{"compound": "Au2Mg3Zn", "space_group": "P4/mmm", "method": "OFR2", "density of states within about 0.2 eV of the Fermi energy [states/eV per atom]": 0.278}
{"compound": "ZrFeRhGa", "space_group": "F-43m", "method": "r²SCAN", "density of states within about 0.2 eV of the Fermi energy [states/eV per atom]": 0.102}
{"compound": "Ge2LaPdSi(100) surface", "space_group": "I4mm", "system": "slab thickness = 11.1 Å", "method": "r²SCAN+D3(BJ)-ATM", "density of states within about 0.2 eV of the Fermi energy [states/eV per atom]": 0.380}
{"compound": "LaMgRhSi2", "space_group": "I-4m2", "method": "r²SCAN+SOC", "density of states within about 0.2 eV of the Fermi energy [states/eV per atom]": 0.393}
{"compound": "Pt2Ru(001) surface", "space_group": "I4/mmm", "system": "slab thickness = 11.7 Å", "method": "HSE", "density of states within about 0.2 eV of the Fermi energy [states/eV per atom]": 0.934}
{"compound": "manganese aluminum (MnAl)", "space_group": "Pm-3m", "system": "(110) surface, slab thickness = 18.5 Å", "method": "HSE", "density of states within about 0.2 eV of the Fermi energy [states/eV per atom]": 0.308, "spin polarisation in the vicinity of the Fermi level [%]": -42.28, "highest spin magnetic moment among all atomic sites [Bohr magnetons]": 4.162}
{"compound": "Ni3Pd(11-20) surface", "space_group": "R-3m", "system": "slab thickness = 5.1 Å", "method": "LDA", "density of states within about 0.2 eV of the Fermi energy [states/eV per atom]": 1.952, "spin polarisation in the vicinity of the Fermi level [%]": -83.90, "highest spin magnetic moment among all atomic sites [Bohr magnetons]": 0.828}
{"compound": "La2Y3", "space_group": "R-3m", "system": "(10-11) surface, 9.3 Å film", "method": "HSE", "density of states within about 0.2 eV of the Fermi energy [states/eV per atom]": 1.302}
{"compound": "NiCu4Al2", "space_group": "Cm", "system": "(010) surface, 3.6 Å film", "method": "HSE", "remark": "doubtful", "density of states within about 0.2 eV of the Fermi energy [states/eV per atom]": 0.356}
{"compound": "FrGaP", "space_group": "Immm", "method": "GGA-PBEsol", "density of states within about 0.2 eV of the Fermi energy [states/eV per atom]": 0.269, "Voigt–Reuss–Hill shear modulus [GPa]": 13.05, "VRH Young's modulus [GPa]": 32.92, "Poisson's ratio ν_H in the Hill approximation": 0.261, "longitudinal acoustic velocity (polycrystalline average) [km s⁻¹]": 2.716, "transverse wave speed c_T in a polycrystalline solid [km s⁻¹]": 1.544}
{"compound": "Ag2Ca4Ga(10-11) surface", "space_group": "R-3m", "system": "slab thickness = 8.8 Å", "method": "optPBE-vdW", "density of states within about 0.2 eV of the Fermi energy [states/eV per atom]": 0.580}
{"compound": "MnCoNi2", "space_group": "I4/mmm", "system": "(100) surface, 5.2 Å film", "method": "HSE", "density of states within about 0.2 eV of the Fermi energy [states/eV per atom]": 0.310, "spin polarisation in the vicinity of the Fermi level [%]": -22.17, "highest spin magnetic moment among all atomic sites [Bohr magnetons]": 4.165}